Calculated properties

1. CaScLi2Ga2 (space group P-3m1): r2SCAN meta-GGA density of states within about 0.2 eV of the Fermi energy 0.553 states/eV per atom